{"formula": "SiHCl2(ads) on W(110)", "xc": "r²SCAN+rVV10//rev-vdW-DF2", "remark": "the same calculation in rev-vdW-DF2 missed its lab check; some starts fell apart, so it may be short-lived", "formation energy (against HCl(g), SiH4(g) and H2(g)) [eV]": -4.16}